Crystal, Symmetry, Case, Functional, Remark, Result
alpha-quartz SiO2, P3221, "C on Si's site next to a vacancy of Si, charge 0", r²SCAN, -, Bader charge of O (one atom 3.8 Å from the defect's centre) -1.40 e; Bader charge of O (one atom 3.9 Å from the defect's centre) -1.62 e; Bader charge of O (one atom 4.1 Å from the defect's centre) -1.61 e
alpha-Al2O3, R-3c, "complex formed by interstitial hydrogen and an oxygen self-interstitial, charge -1, atom: O with 4 Al at 1.82 to 1.99 Å and 3 O at 2.08 to 2.23 Å, part of the defect", r²SCAN, -, Bader charge of O (ground state) -1.65 e; change in the Bader charge of O (from the perfect crystal) 0.02 e
InGaZnO4, P2/m, "Al on Ga's site next to a vacancy of O, Ga and Zn ordered in rows, charge 0, on the O site with 2 Ga at 1.88 to 2.15 Å and 2 Zn at 1.97 Å", r²SCAN, the vacancy's electrons may be shared out unevenly, Bader charge of O (mean over 4 atoms 3.4 Å from the defect's centre) -1.30 e; Bader charge of O (one atom 4.0 Å from the defect's centre) -1.29 e; Bader charge of O (mean over 2 atoms 4.1 Å from the defect's centre) -1.28 e
"hydroxylated monoclinic HfO2(001), with 7.6 bridging OH per nm²", -, "surface O atom (bonded to 2 Hf, and to Hf of the adsorbate; 0.7 Å below the adsorbate-free surface's top heavy atom) beside the adsorbed product of the step O-H* + HfCl4 → O-HfCl3* + HCl, coverage 0.95 per nm²", r2SCAN on r2SCAN+rVV10 geometries, the product may have lower forms, "Bader charge of O (ground state) -1.32 e; Bader charge of O (with the core hole, counting its charge) -0.80 e"
sinoite (Si2N2O), -, "complex formed by a boron substitutional on silicon and a phosphorus substitutional on silicon, net charge 0 e", r²SCAN, -, Bader charge of O (one atom 0.6 Å from the defect's centre) -1.48 e; Bader charge of N (mean over 2 atoms 2.4 Å from the defect's centre) -2.26 e; Bader charge of N (one atom 2.6 Å from the defect's centre) -2.26 e; Bader charge of N (mean over 2 atoms 2.8 Å from the defect's centre) -2.25 e; Bader charge of Si (mean over 2 atoms 3.1 Å from the defect's centre) 3.13 e; Bader charge of N (one atom 3.2 Å from the defect's centre) -2.24 e
bare (110) face of InP, -, "O atom (bonded to H and C) of intact adsorbed acetic acid, adsorption density 0.68 nm⁻²", r2SCAN on r2SCAN+rVV10 geometries, "less sure, as electrons probably drifted into a level that the hole pulls down", "Bader charge of O (with the core hole, counting its charge) -0.76 e; adsorbate's gain of Bader electrons with the core hole (which overstates the charge transfer) 0.29"
(110) surface of molybdenum with a 2×1 superstructure of oxygen in threefold hollows at half-monolayer coverage, -, "O atom (bonded to C, and to 2 Mo of the surface) of intact adsorbed CoCp(CO)2, adsorption density 0.89 nm⁻²", r2SCAN on r2SCAN+rVV10 geometries, -, "Bader charge of O (ground state) -1.15 e; Bader charge of O (with the core hole, counting its charge) -0.76 e; adsorbate's gain of Bader electrons with the core hole (which overstates the charge transfer) 0.81"
monoclinic HfO2(010) between TiN(001) electrodes, -, O atom (bonded to 1 Ti at 1.79 Å and 1 Hf at 1.99 Å with an angle of 148°; bonded to the added Ti; 4.2 Å into the monoclinic HfO2(010) from the electrode's outer plane) at Ti on Hf's site (3.3 Å into the monoclinic HfO2(010) from the electrode's outer plane) in a stack, r²SCAN, "one small model of the interface; the stack has a lower, rebuilt form; includes a wider rearrangement of the stack", Bader charge of O (ground state) -1.22 e; gain of electrons on the atom with a core hole (in the bands within about 1 eV of the Fermi level) 0.01
monoclinic Ga2O3, -, "interstitial nitrogen, charge state -1, at the O site coordinated by 3 Ga at 1.84–1.94 Å", r²SCAN, -, Bader charge of O (one atom 2.9 Å from the defect's centre) -1.31 e; Bader charge of Ga (one atom 3.1 Å from the defect's centre) 1.99 e; Bader charge of O (one atom 3.2 Å from the defect's centre) -1.31 e; Bader charge of O (mean over 2 atoms 3.5 Å from the defect's centre) -1.30 e
pristine W(110), -, "O atom (in CO; bonded to C) of reacted Mo(CO)6 (split into C5MoO5 (on W) and CO (on W)), adsorption density 0.88 nm⁻²", r2SCAN on r2SCAN+rVV10 geometries, other products may be lower, "Bader charge of O (ground state) -1.13 e; Bader charge of O (with the core hole, counting its charge) -0.75 e; adsorbate's gain of Bader electrons with the core hole (which overstates the charge transfer) 1.00"
HfZrO4, Pc, "interstitial hydrogen, +1 charge state, polar o-phase, Hf and Zr ordered on alternate (001) planes", r²SCAN, -, Bader charge of O (one atom 1.0 Å from the defect's centre) -1.36 e; Bader charge of O (one atom 2.0 Å from the defect's centre) -1.35 e; Bader charge of O (one atom 2.2 Å from the defect's centre) -1.33 e; Bader charge of Zr (one atom 2.4 Å from the defect's centre) 2.65 e; Bader charge of Hf (one atom 2.5 Å from the defect's centre) 2.65 e; Bader charge of O (mean over 3 atoms 2.5 Å from the defect's centre) -1.34 e
TiB2, P6/mmm, "O_i diffusion, highest TS for 2D diffusion in the (001) plane, O coordination: 2 B", r²SCAN, -, Bader charge of O -1.64 e; Bader volume of O 8.1 Å³
rutile SnO2, -, "complex formed by a fluorine substitutional on oxygen and an oxygen vacancy, charge +1, atom: O with 3 Sn at 2.04 to 2.09 Å, 2.8 Å from the defect", r²SCAN, -, Bader charge of O (ground state) -1.27 e; change in the Bader charge of O (from the perfect crystal) 0.02 e
"Ru(0001), with a quarter layer of O in hcp hollows (2×2)", -, "O atom (bonded to C, and to Ru of the surface) of intact adsorbed acetic acid, coverage 0.99 per nm²", r2SCAN on r2SCAN+rVV10 geometries, -, "Bader charge of O (ground state) -1.21 e; Bader charge of O (with the core hole, counting its charge) -0.74 e; adsorbate's gain of Bader electrons with the core hole (which overstates the charge transfer) 0.52"
TiN(111) with a complete O monolayer at the would-be N positions and 1/3 ML of H bound to O, -, "surface O atom (bonded to 3 Ti, and to Hf of the adsorbate; 0.1 Å above the adsorbate-free surface's top heavy atom) beside intact adsorbed Hf(OMe)4, adsorption density 1.08 nm⁻²", r2SCAN on r2SCAN+rVV10 geometries, an idealized termination, "Bader charge of O (ground state) -1.35 e; Bader charge of O (with the core hole, counting its charge) -0.85 e"
bare Si(100) in the p(2×2) buckled-dimer reconstruction, -, "O atom (bonded to H and Si, and to Si of the surface) of intact adsorbed SiMe3(OH), adsorption density 0.85 nm⁻²", r2SCAN on r2SCAN+rVV10 geometries, "at best metastable, as a reacted form is lower", "Bader charge of O (ground state) -1.56 e; Bader charge of O (with the core hole, counting its charge) -0.99 e; adsorbate's gain of Bader electrons with the core hole (which overstates the charge transfer) 0.26"
Pt(111)/amorphous HfO2/Pt(111) stack, -, O atom (bonded to 3 Hf at 2.04 to 2.16 Å; 4.8 Å into the amorphous HfO2 from the electrode's outer plane) in a stack, r²SCAN, "one small model of the interface; the stack has a lower, rebuilt form", Bader charge of O (ground state) -1.35 e; gain of electrons on the atom with a core hole (in the bands within about 1 eV of the Fermi level) 0.00
pristine (010) facet of Pnma NiSi (smallest lattice constant b), -, "O atom (bonded to H and C, and to Si of the surface; donating an H bond to O) of intact adsorbed acetylacetone (enol), adsorption density 0.89 nm⁻²", r2SCAN on r2SCAN+rVV10 geometries, "the thin slab distorts; the surface is metastable, as it has a lower form", "Bader charge of O (ground state) -1.34 e; Bader charge of O (with the core hole, counting its charge) -0.85 e; adsorbate's gain of Bader electrons with the core hole (which overstates the charge transfer) 0.49"
pristine Al(111), -, "O atom (in MoO2; bonded to Mo, and to 2 Al of the surface; one of 2 alike) of the adsorbed product of the step MoO2Cl* → MoO2* + Cl* (earlier: MoO2Cl2 dissociates at its bond to Cl), adsorption density 0.91 nm⁻²", r2SCAN on r2SCAN+rVV10 geometries, the product may have lower forms, "Bader charge of O (ground state) -1.60 e; Bader charge of O (with the core hole, counting its charge) -0.98 e; adsorbate's gain of Bader electrons with the core hole (which overstates the charge transfer) 0.69"
baddeleyite (ZrO2), -, "complex formed by an oxygen vacancy and a zirconium vacancy, charge state -2, at the O site coordinated by 3 Zr at 2.05–2.16 Å", r²SCAN, -, "Bader charge of O (one atom 3.1 Å from the defect's centre, the lower in value of 2 sorts there) -1.40 e; Bader charge of O (one atom 3.1 Å from the defect's centre, the higher in value of 2 sorts there) -1.32 e; Bader charge of Zr (one atom 3.2 Å from the defect's centre) 2.62 e; Bader charge of O (one atom 3.2 Å from the defect's centre) -1.32 e; Bader charge of O (one atom 3.3 Å from the defect's centre, the lower in value of 2 sorts there) -1.37 e; Bader charge of O (one atom 3.3 Å from the defect's centre, the higher in value of 2 sorts there) -1.30 e"
zinc-blende GaP, -, "oxygen substitutional on phosphorus, charge -1, atom: O with 3 Ga at 1.93 to 2.07 Å, part of the defect", r²SCAN, -, Bader charge of O (ground state) -1.18 e
β-Si3N4(0001) with 6.0 NH2 and 6.0 NH per nm², -, "O atom (in C10H14IrO4; bonded to C and Ir; one of 4 alike) of the adsorbed product of the step N-H* + Ir(acac)3 → N-Ir(acac)2* + Hacac, coverage 0.67 per nm²", r2SCAN on r2SCAN+rVV10 geometries, the product may have lower forms, Bader charge of O (ground state) -1.11 e; range of the initial-state O 1s shifts over the like atoms (highest less lowest) 0.38 eV